[r2SCAN] 3C polytype of SiC (F-43m) with nitrogen substituting for 3.12% of the carbon at a dopant density of 1.5×10²¹ cm⁻³, periodic doping, neutral charge state, lattice vectors held at pristine r2SCAN values, -43m symmetry at the dopant (remark: not checked against measurements): mean radius R1 of the first coordination shell of N = 1.913 angstrom, displacement of the N atom from its ideal lattice site = 0.00 angstrom, ⟨dNN⟩ of the replaced atom in the pure host = 1.887 angstrom